Calculations on MoNi₁₄Si in P4/mmm, #123 with r2SCAN yield an average volume per atom of 10.8 Å^3/atom.
Calculations on Fe₂Au in I4/mmm, #139 with r2SCAN (remark: the magnetic order is undecided) yield a maximum local magnetic moment of 3.14 μ_B, a μ_0M_s of 0.00 T, an absolute spin polarisation at the Fermi level of 0.00 % and an E(lowest non-FM order) − E(FM) of -2 meV per magnetic atom.
With r2SCAN+rVV10, we obtain for NaGdMg₂(BF₄)₈ in C2/m, #12 an average volume per atom of 11.5 Å^3/atom.
With r2SCAN, we obtain for CuSn₄S₈ in F4̄3m, #216 an incompressibility of 58 GPa.
Calculations on TaPd₂Cu in I4/mmm, #139 (pair: Cu Pd) with a learned potential, in random cells that it relaxed and DFT didn't yield an ordering energy ΔE_ord from a machine-learned interatomic potential, in cells optimised with that potential and not with DFT of 55 meV atom⁻¹.
With PBEsol, we obtain for Zr₅Ag₂H₈ in I4/mmm, #139 a shear modulus of 25 GPa and a Young modulus of 72 GPa.
Calculations on KLaAuAs in P4/mmm with r2SCAN+rVV10 yield a calculated E_gap of 0.33 eV.
With HSE06, we obtain for Cs₃Li₂CuSeS₂ in Pmma, #51 a calculated Eg (direct) of 2.98 eV and a calculated band-gap energy (incl. SOC) of 2.89 eV.
Calculations on the (001) face of LiAl₂SbTe₂ in I4̄m2, #119 with r2SCAN+rVV10 yield a valence band maximum below the vacuum level of 4.01 eV.
With r2SCAN+U+rVV10, we obtain for the (60-1) surface of Cu2O in C2/m (remark: may be polar) a specific surface energy of 1.13 J/m^2.
With r2SCAN+rVV10, we obtain for In₃SbS₂ in Pmn2₁, #31 a shear modulus of 21 GPa and a Young modulus of 54 GPa.
Calculations on LaAg5In in Pnma with r2SCAN yield a formation enthalpy of -0.25 eV/atom.
With r2SCAN, we obtain for LiAlC in Pnma a magnetic moment per atom of 0.00 μB/atom.
Calculations on the (010) face of NaCoTiO₄ in Pmmn, #59 (spin-unpolarized) with r2SCAN yield a valence band maximum below the vacuum level of 2.01 eV.
Calculations on Sr₅Mg₈Hg₄PbAs₁₂ in C2/m, #12 with r2SCAN+rVV10 yield a magnetic moment per atom of 0.00 μB/atom.
Calculations on Hg₂Cd₃S₅ in I4̄m2, #119 with r2SCAN+rVV10 yield an average volume per atom of 25.3 Å^3/atom.